DFT results

Compound, Symmetry, Theory, Result
trigonal hafnium zirconium niobium nitride (Hf₃Zr₂NbN₆), #156, r²SCAN, elastic tensor component C33 568.1 GPa; elastic tensor component C44 128.5 GPa; ν_VRH 0.249; polycrystalline longitudinal sound velocity 6.845 km s⁻¹; transverse sound velocity v_t of the polycrystalline aggregate 3.956 km s⁻¹; Debye temperature Θ_D from the average sound velocity 577.8 K
TiAgSi2, P4/nmm, GGA-PBEsol, elastic tensor component C33 195.0 GPa; elastic tensor component C44 78.55 GPa; ν_VRH 0.269; polycrystalline longitudinal sound velocity 6.301 km s⁻¹; transverse sound velocity v_t of the polycrystalline aggregate 3.543 km s⁻¹; Debye temperature Θ_D from the average sound velocity 476.8 K
rhombohedral ordered In₀.₂₅Sc₀.₇₅N, #160, GGA-PBEsol, elastic tensor component C33 233.4 GPa; elastic tensor component C44 37.73 GPa; ν_VRH 0.359; polycrystalline longitudinal sound velocity 6.872 km s⁻¹; transverse sound velocity v_t of the polycrystalline aggregate 3.225 km s⁻¹; Debye temperature Θ_D from the average sound velocity 442.9 K
tetragonal platinum tin phosphide (Pt₅SnP), #123, GGA-PBEsol, elastic tensor component C33 326.6 GPa; elastic tensor component C44 19.38 GPa; ν_VRH 0.410; polycrystalline longitudinal sound velocity 4.109 km s⁻¹; transverse sound velocity v_t of the polycrystalline aggregate 1.606 km s⁻¹; Debye temperature Θ_D from the average sound velocity 216.6 K
Y3As2, R-3m, DFT-LDA, elastic tensor component C33 113.0 GPa; elastic tensor component C44 18.15 GPa; ν_VRH 0.318; polycrystalline longitudinal sound velocity 4.295 km s⁻¹; transverse sound velocity v_t of the polycrystalline aggregate 2.219 km s⁻¹; Debye temperature Θ_D from the average sound velocity 249.7 K
rhombohedral ordered Ta₀.₅Nb₀.₅Te₂, #160, rVV10, elastic tensor component C33 46.99 GPa; elastic tensor component C44 16.45 GPa; ν_VRH 0.245
tetragonal BCIn₂Ir₂Rh₄, #139, GGA-PBEsol, elastic tensor component C33 470.4 GPa; elastic tensor component C44 78.50 GPa; ν_VRH 0.331; polycrystalline longitudinal sound velocity 5.361 km s⁻¹; transverse sound velocity v_t of the polycrystalline aggregate 2.695 km s⁻¹; Debye temperature Θ_D from the average sound velocity 376.2 K
tetragonal ClO₄Rb, #137, GGA-PBEsol, elastic tensor component C33 34.85 GPa; elastic tensor component C44 1.32 GPa; ν_VRH 0.353